Calculated properties

According to PBEsol, Al randomly substituted for Nb in cubic Nb3Al (triniobium aluminide) in Pm-3n (6.2 defects per 100 lattice sites, i.e. 8% of the Nb sublattice) has a smallest nearest-neighbour separation between aluminum atoms of 2.54 Å, a closest Al···Nb contact of 2.60 Å and a smallest nearest-neighbour separation between niobium atoms of 2.50 Å.
At the PBEsol level, Zr lattice sites left vacant at random in hexagonal intermetallic Zr4Al3 in P6/mmm (starting from ferromagnetic order, with defects on 11% of zirconium positions, or 6.2 out of 100 sites in the crystal) (remark: many defects may have changed form on relaxing; relaxed without spin) shows a smallest nearest-neighbour separation between aluminum atoms of 2.59 Å, a closest Al···Zr contact of 2.75 Å and a smallest nearest-neighbour separation between zirconium atoms of 2.49 Å.
At the PBEsol level, Ni randomly substituted for Al in cubic Ni3Al (trinickel aluminide) in Pm-3m (starting from ferromagnetic order, with defects on 23% of aluminum positions, or 5.8 out of 100 sites in the crystal) shows a smallest nearest-neighbour separation between aluminum atoms of 3.47 Å, a closest Al···Ni contact of 2.46 Å and a smallest nearest-neighbour separation between nickel atoms of 2.43 Å.